Computed values

ωB97M-V//PBE0-D3(BJ) run on the gas-phase reaction Al(CH3CH(CH3)O)(N(CH3)2)2 → Al(CH3CH(CH2)O)(N(CH3)2) + HN(CH3)2 (remark: this method missed its lab check on main-group barriers; the saddle lies below the separated products) finished: Eyring activation enthalpy at 298 K (single step) = 162.8 kJ mol⁻¹